Simulation summary

[RPBE] YIn2Sn (P4/mmm), (111) surface (remark: on (111), C next to In, O to In and Y): barrier to splitting gaseous CO2 in RPBE = 0.926 eV, transition-state energy for splitting CO2 in RPBE = 0.93 eV